DFT results

* zinc-blende InP (F-43m), Cr migration by the interstitial mechanism, path: the lowest for long-range travel, charge +1: HSE06 (remark: the same calculation in r2SCAN missed its lab check) one third of the trace of the saddle's elastic dipole less the ground state's orientation average (positive if expansive) -0.30 eV
* β-Si3N4(0001) with 6.0 NH2/nm² and 6.0 NH/nm², band of the twist of NH2 bonded to Hf and Si (mixed with the wag of NH2 bonded to Hf and Si; 2 modes per cell) at the reacting site before the step N-H* + N-HfCl3* → (N)2HfCl2* + HCl (earlier: HfCl4 binds at N-H and loses Cl as HCl), cell covering 1.5 square nanometres: PBEsol (remark: not checked against measurements; rough, from few k-points) in-plane infrared intensity I_x + I_y per cell 230 km/mol